DFT results

| compound | space group | case | theory | result | lab value |
|---|---|---|---|---|---|
| Ge3SeTe2 | P3m1 | +1.2% biaxial strain in the (0001) plane | LDA | computed lowest direct bandgap 0.464 eV | - |
| half-Heusler HfPdSn | F-43m | - | revM11 | computed lowest direct bandgap 5.880 eV | - |
| Ga$_2$Al$_2$BP$_5$ | R3m, no. 160 | - | HSE06 | computed lowest direct bandgap 1.583 eV | - |
| ordered In$_{0.5}$Ga$_{0.5}$BN$_2$ | Amm2, no. 38 | uniaxial strain ε = +1.2% along [010] | DD-RSH-CAM | computed lowest direct bandgap 3.508 eV | - |
| Hf$_2$GeN$_4$ | I-42d, no. 122 | uniaxial strain ε = -1.2% along [001] | HSE06 | computed lowest direct bandgap 2.695 eV; strain-induced change in total energy 1.564 meV atom⁻¹; uniaxial normal stress (compression negative) -3.334 GPa | - |
| ordered NaIn$_{0.5}$Ga$_{0.5}$H$_2$ | Amm2, no. 38 | uniaxial strain ε = +0.8% along [001] | GW (G₀W₀@r2SCAN) | computed lowest direct bandgap 2.005 eV | - |
| ZnS | P63mc | - | r2SCAN+D3(BJ) | computed lowest direct bandgap 2.712 eV | ZnS (zinc blende, F-43m): band gap = 3.7 eV |
| GaAl2Sb3 | I-4m2 | - | GLLB-SC | computed lowest direct bandgap 1.279 eV | - |